Computed values

Task: estimate the PET-OMat-S (machine-learned potential) result for WMo (space group R-3m, rhombohedral).
Answer: energy relative to the Cmmm structure 391.3 meV/atom

Task: estimate the GGA-PBE result for Ta2O5 (space group I4/mmm, tetragonal).
Answer: energy relative to the Cmmm structure 113.3 meV/atom

Task: estimate the PET-OMAD-S (machine-learned potential) result for CdIn (space group P-6m2, hexagonal).
Answer: energy relative to the Cmmm structure 22.02 meV/atom

Task: estimate the PW91 result for RuCo (space group R-3m, rhombohedral) (remark: not the ground state; doubtful: it includes the strain energy of another functional's geometry).
Answer: energy relative to the Cmmm structure -193.7 meV/atom

Task: estimate the MEAM (force field) result for L11 PtCu (space group R-3m).
Answer: energy relative to the Cmmm structure -126.0 meV/atom

Task: estimate the GGA-PBE result for BiTaSe4 (space group I41/amd, tetragonal).
Answer: energy relative to the Cmmm structure -117.7 meV/atom

Q: What does r²SCAN give for Mg3ZnO4 (space group P4/mmm, tetragonal) (remark: doubtful: it includes the strain energy of another functional's geometry)?
A: The energy relative to the Cmmm structure is 0.29 meV/atom.

Task: estimate the GGA-PBE result for Nb2O5 (space group I4/mmm, tetragonal) (remark: doubtful: it includes the strain energy of another functional's geometry).
Answer: energy relative to the Cmmm structure 79.52 meV/atom

Q: What does WC give for TiMo (space group Pm-3m, cubic) (remark: doubtful: it includes the strain energy of another functional's geometry)?
A: The energy relative to the Cmmm structure is 49.64 meV/atom.

Q: What does GGA-PBE give for MnFe3 (space group P4/mmm, tetragonal) (remark: doubtful: it includes the strain energy of another functional's geometry)?
A: The energy relative to the Cmmm structure is -67.09 meV/atom.

Task: estimate the TPSS result for TiSi (space group P63/mmc) (remark: doubtful: it includes the strain energy of another functional's geometry).
Answer: energy relative to the Cmmm structure 563.3 meV/atom

Task: estimate the r²SCAN result for RuFe (space group Pm-3m, cubic) (remark: doubtful: it includes the strain energy of another functional's geometry).
Answer: energy relative to the Cmmm structure -73.50 meV/atom